Simulation summary

According to r2SCAN ΔSCF on r2SCAN+rVV10 geometries, a C atom (bonded to 3 H and O; one of 4 alike) of intact adsorbed Sn(OMe)4 on α-cristobalite SiO2(101) with 4.9 single silanols per nm² (coverage 0.61 per nm²) (remark: not checked against measurements) has a core-level C 1s binding-energy shift (relative to C bonded to 3 H and O in gaseous Sn(OMe)4) of -0.53 eV, an initial-state part of the C 1s shift (relative to C bonded to 3 H and O in gaseous Sn(OMe)4) of 0.21 eV and a final-state (screening) part of the C 1s shift (relative to C bonded to 3 H and O in gaseous Sn(OMe)4) of -0.74 eV.